Calculated properties

HSE predicts that $\mathrm{Mo_{Zr}}$ (7-fold site) in hexagonal Zr$_5$InPb$_3$ (space group P6$_3$/mcm, No. 193) (1 in every 20 substituted) has an energy of substitution of 2.2 eV.
WC gives $\mathrm{Bi_{Mg}}$ in orthorhombic BaMgH$_4$ (space group Cmcm, No. 63) (1 in every 8 substituted) (remark: doubtful: it includes the strain energy of another functional's geometry) an energy of substitution of 3.7 eV.
BLYP predicts that Bi substituting for Si (site 1 of 2) in B3Si (space group Imma) (1 in 16) (remark: doubtful: it includes the strain energy of another functional's geometry) has an energy of substitution of 3.0 eV.
DFT-LDA predicts that $\mathrm{Bi_{Hf}}$ (site 1 of 2) in monoclinic Hf$_2$ZrTaS$_8$ (space group P2/m, No. 10) (1 in every 4 substituted) (remark: doubtful: it includes the strain energy of another functional's geometry) has an energy of substitution of 5.1 eV.
GGA-PBEsol predicts that $\mathrm{Ti_{Sc}}$ in tetragonal Y$_4$ScAs$_5$ (space group I4/m, No. 87) (1 in every 4 substituted) has an energy of substitution of 1.4 eV.
PET-OMAD-S (machine-learned potential) predicts that a substitutional B impurity at the Zn site in Cs₃ZnH₅ (space group I4/mcm, No. 140) (1 of 4 replaced) has an energy of substitution of -0.9 eV.
r2SCAN+D3(BJ)-ATM predicts that As substituting for Te (site 2 of 2) in Ga8Te2Se5S (space group P1) (1 in 4) (remark: doubtful: it includes the strain energy of another functional's geometry) has an energy of substitution of 0.8 eV.
DFT-LDA gives Si substituting for Ga (site 1 of 2) in Ga4Al2P3As3 (space group P-4m2) (1 in 16) (remark: doubtful: it includes the strain energy of another functional's geometry) an energy of substitution of 1.3 eV.
PET-MAD-S 1.6 (machine-learned potential) predicts that $\mathrm{Al_{Sn}}$ (next to 3 S and 3 Te) in triclinic Pb$_4$Sn$_3$S$_2$Te$_5$ (space group P1, No. 1) (1 in every 6 substituted) has an energy of substitution of -0.7 eV.
HSE predicts that $\mathrm{S_{Te}}$ in monoclinic ordered AgAlSe$_{1.5}$Te$_{0.5}$ (space group C2, No. 5) (1 in every 4 substituted) has an energy of substitution of -0.7 eV.
HSE predicts that $\mathrm{Ni_{Au}}$ in trigonal Y$_3$AuZn$_2$ (space group P$\bar{3}$m1, No. 164) (1 in every 6 substituted) has an energy of substitution of 1.2 eV.
r²SCAN gives $\mathrm{Ge_{Ga}}$ in tetragonal TaRuRhGa (space group I$\bar{4}$m2, No. 119) (1 in every 8 substituted) an energy of substitution of 0.6 eV.